Simulation summary

gas-phase DEA channel SnH(NH2)2 + e⁻ → SnH(NH2) + NH2⁻; PBE0-D3(BJ)//ωB97X-D3(BJ) (remark: not checked against measurements); thermodynamic threshold energy at 0 K: 1.05 eV
CI2⁺ formation from gas-phase COI2 (e⁻ + COI2 → CI2⁺ + O + 2e⁻); ωB97M-V//ωB97X-D3(BJ) (remark: not checked against measurements); thermodynamic threshold energy at 0 K: 15.61 eV
the gas-phase ion-pair formation e⁻ + CF2BrCF2Br → CF2BrCFBr⁺ + F⁻ + e⁻, parent molecule: 1,2-dibromotetrafluoroethane; B2GP-PLYP-D3(BJ)//ωB97X-D3(BJ) (remark: not checked against measurements); thermodynamic threshold energy at 0 K: 9.87 eV
the gas-phase dissociative electron attachment e⁻ + BHMe → BH + CH3⁻; B2GP-PLYP-D3(BJ)//ωB97X-D3(BJ) (remark: not checked against measurements); thermodynamic threshold energy at 0 K: 3.69 eV
gas-phase dissociative ionization e⁻ + SiCp → Si + Cp⁺ + 2 e⁻; ωB97M-V//ωB97X-D3(BJ) (remark: not checked against measurements); thermodynamic threshold energy at 0 K: 11.40 eV
loss of F⁻ from TaO2F on gas-phase electron attachment to leave neutral TaO2; r²SCAN-D4//ωB97X-D3(BJ) (remark: not checked against measurements); thermodynamic threshold energy at 0 K: 2.69 eV
CrF2⁺ formation from gas-phase CrF3 (e⁻ + CrF3 → CrF2⁺ + F + 2e⁻); PBE0-D3(BJ)//ωB97X-D3(BJ) (remark: not checked against measurements); thermodynamic threshold energy at 0 K: 14.31 eV
gas-phase dissociative electron attachment e⁻ + Hf(tBu)Cl3 → HfCl3 + tBu⁻; r²SCAN-D4//ωB97X-D3(BJ) (remark: not checked against measurements); thermodynamic threshold energy at 0 K: 2.96 eV
gas-phase ion-pair formation e⁻ + MoCl4(OEt) → MoCl4⁻ + OEt⁺ (rearranged) + e⁻; B2GP-PLYP-D3(BJ)//ωB97X-D3(BJ) (remark: not checked against measurements); thermodynamic threshold energy at 0 K: 6.18 eV
polar dissociation of an isolated RuFCl3 molecule to RuCl3⁺ and F⁻ by electron impact; r²SCAN-D4//ωB97X-D3(BJ) (remark: not checked against measurements; a ground state's spin is unsure); thermodynamic threshold energy at 0 K: 9.34 eV
dissociative electron ionisation of isolated AuCl(CO) (products: AuCl, CO⁺, 2 e⁻); B2GP-PLYP-D3(BJ)//ωB97X-D3(BJ) (remark: not checked against measurements); thermodynamic threshold energy at 0 K: 16.45 eV
gas-phase dissociative electron attachment e⁻ + AlMe(vinyl) → Al(vinyl) + CH3⁻; CCSD(T)//ωB97X-D3(BJ) (remark: not checked against measurements); thermodynamic threshold energy at 0 K: 1.76 eV
gas-phase electron-impact dissociative ionization e + Pt(CO)2(PH3) → Pt(CO)(PH3)⁺ + CO + 2e; PBE0-D3(BJ)//ωB97X-D3(BJ) (remark: not checked against measurements); thermodynamic threshold energy at 0 K: 9.14 eV
gas-phase dissociative ionization e⁻ + tBu-dad → (CH3)3CNCHCHNC(CH2)(CH3)2⁺ (rearranged) + H + 2 e⁻, parent molecule: 1,4-di-tert-butyl-1,4-diazabutadiene; PBE0-D3(BJ)//ωB97X-D3(BJ); thermodynamic threshold energy at 0 K: 8.68 eV
dissociative ionization of gaseous SiF3(OSiH3) into SiF2(OSiH3) + F⁺ + 2 e⁻ by electron impact; ωB97M-V//ωB97X-D3(BJ) (remark: not checked against measurements); thermodynamic threshold energy at 0 K: 24.49 eV
gas-phase DEA channel Bi(NH2)2 + e⁻ → Bi(NH2) + NH2⁻; PBE0-D3(BJ)//ωB97X-D3(BJ) (remark: not checked against measurements); thermodynamic threshold energy at 0 K: 1.39 eV
the gas-phase dissociative electron attachment e⁻ + C6F12O → CF3CFC(O)CF2CF3⁻ + CF3, parent molecule: perfluoro(2-methyl-3-pentanone); r²SCAN-D4//ωB97X-D3(BJ) (remark: not checked against measurements); thermodynamic threshold energy at 0 K: -0.24 eV
the gas-phase dissociative ionization e⁻ + InMe(SMe) → In(SMe)⁺ + CH3 + 2 e⁻; ωB97M-V//ωB97X-D3(BJ) (remark: not checked against measurements); thermodynamic threshold energy at 0 K: 8.77 eV
polar dissociation of an isolated GeF4(PH3) molecule to GeF3(PH3)⁺ and F⁻ by electron impact; B2GP-PLYP-D3(BJ)//ωB97X-D3(BJ) (remark: not checked against measurements); thermodynamic threshold energy at 0 K: 8.76 eV
gas-phase dissociative electron attachment e⁻ + Ag(PMe3) → Ag⁻ + PMe3; r²SCAN-D4//ωB97X-D3(BJ) (remark: not checked against measurements); thermodynamic threshold energy at 0 K: -0.56 eV
the gas-phase dissociative electron attachment e⁻ + InH2Ph → InH2 + Ph⁻; B2GP-PLYP-D3(BJ)//ωB97X-D3(BJ) (remark: not checked against measurements); thermodynamic threshold energy at 0 K: 2.23 eV
dissociative ionization of gaseous XeF3 into XeF2 + F⁺ + 2 e⁻ by electron impact; B2GP-PLYP-D3(BJ)//ωB97X-D3(BJ) (remark: not checked against measurements); thermodynamic threshold energy at 0 K: 17.35 eV
gas-phase ion-pair formation e⁻ + InCl3(NHMe2) → InCl2(NHMe2)⁺ + Cl⁻ + e⁻; ωB97M-V//ωB97X-D3(BJ) (remark: not checked against measurements); thermodynamic threshold energy at 0 K: 7.26 eV
loss of F⁻ from Si(CF3)F2 on gas-phase electron attachment to leave neutral Si(CF3)F; ωB97M-V//ωB97X-D3(BJ) (remark: not checked against measurements); thermodynamic threshold energy at 0 K: 1.50 eV
loss of F⁻ from ZnFCl on gas-phase electron attachment to leave neutral ZnCl; r²SCAN-D4//ωB97X-D3(BJ) (remark: not checked against measurements); thermodynamic threshold energy at 0 K: 1.83 eV
gas-phase dissociative electron attachment e⁻ + InCl2(NEtMe) → InCl(NEtMe) + Cl⁻; ωB97M-V//ωB97X-D3(BJ) (remark: not checked against measurements); thermodynamic threshold energy at 0 K: 0.16 eV
loss of H⁻ from SiH(NH2)2 on gas-phase electron attachment to leave neutral Si(NH2)2; PBE0-D3(BJ)//ωB97X-D3(BJ) (remark: not checked against measurements); thermodynamic threshold energy at 0 K: 1.19 eV
gas-phase electron-impact dissociative ionization e + SiF(NH2)3 → SiF(NH2)2⁺ + NH2 + 2e; r²SCAN-D4//ωB97X-D3(BJ) (remark: not checked against measurements); thermodynamic threshold energy at 0 K: 11.03 eV
gas-phase dissociative ionization e⁻ + BCl2(OPh) → BCl(OPh)⁺ + Cl + 2 e⁻; ωB97M-V//ωB97X-D3(BJ) (remark: not checked against measurements); thermodynamic threshold energy at 0 K: 11.64 eV
the gas-phase ion-pair formation e⁻ + Si2H5Cl → SiH3SiHCl⁺ + H⁻ + e⁻, parent molecule: chlorodisilane; r²SCAN-D4//ωB97X-D3(BJ) (remark: not checked against measurements); thermodynamic threshold energy at 0 K: 10.43 eV
dissociative ionization of gaseous CHF2CF2CH2F into CHF2CF2CH2 + F⁺ + 2 e⁻ by electron impact, parent molecule: 1,1,2,2,3-pentafluoropropane; CCSD(T)//ωB97X-D3(BJ); thermodynamic threshold energy at 0 K: 21.99 eV
gas-phase dissociative ionization e⁻ + AlMe2(OPh) → AlMe2⁺ + OPh + 2 e⁻; B2GP-PLYP-D3(BJ)//ωB97X-D3(BJ) (remark: not checked against measurements; spin-contaminated); thermodynamic threshold energy at 0 K: 10.66 eV